Q: What does RPBE on rescaled r²SCAN geometries give for interstitial chlorine (Cl_i) diffusion in vanadium aluminium carbide (V2AlC) in #194 (remark: not checked against measurements)?
A: The migration barrier for 3D diffusion without ZPE correction is 4.52 eV and the 3D diffusion barrier with r2SCAN zero-point correction is 4.52 eV.

Q: What does DFT-r2SCAN give for an H atom (of a hydroxyl; nearest O at 0.965 and 2.69 Å; its O has Zn at 2.13 Å (which has 5 O), In at 2.21 Å (6 O), Zn at 2.21 Å (5 O)) at interstitial H (charge -1; as a hydroxyl; nearest metals In at 2.7 Å, Zn at 2.7 Å, Zn at 2.7 Å, Ga at 2.9 Å and Zn at 3.0 Å) in amorphous mixed oxide of indium, gallium and zinc in the atomic proportions 2:1:2 (remark: such values missed their lab check, which had only other elements; a learned potential made the glass; metals trap two of the electrons, and in HSE06 such forms are almost never as stable as charge +1; includes a lasting rearrangement of the glass)?
A: The C_Q(²H) is 0.310 MHz and the electric field gradient asymmetry parameter is 0.04.